| Crystal | Symmetry | Method | Remark | Excess enthalpy over a mechanical mixture of Pm Ga5AlP6 and Pm In5AlP6 [meV per atom] |
|---|---|---|---|---|
| AlGa3In2P6 | Pm, No. 6 | optB88-vdW | doubtful: it includes the strain energy of another functional's geometry | 16.52 |